Crystal & Symmetry & System & Method & Remark & Result \\
\hline
FePd3 & P63/mmc & Cu substituting for Fe, 1 in 6 & HSE06 & doubtful: it includes the strain energy of another functional's geometry & substitutional energy 0.97 eV \\
Bi$_2$HfPd$_9$ & P4/mmm & neutral N$_{\mathrm{i}}$ defect, 24-atom cell, from the pure elements & PBEsol & - & defect formation energy 1.26 eV \\
AlGaInSb$_3$ & P2 & Ti$_{\mathrm{In}}$ defect, 1 in 4 & MS1 & doubtful: it includes the strain energy of another functional's geometry & substitutional energy 0.74 eV \\
Hf2VN3 & P-3m1 & (10-10) surface, 8.1 Å film & PBEsol & doubtful & workfunction 3.81 eV \\